| Compound | Space group | Functional | Formation energy per atom [eV atom⁻¹] |
|---|---|---|---|
| CaGeF6 | R-3 | r²SCAN+rVV10 | -3.3 |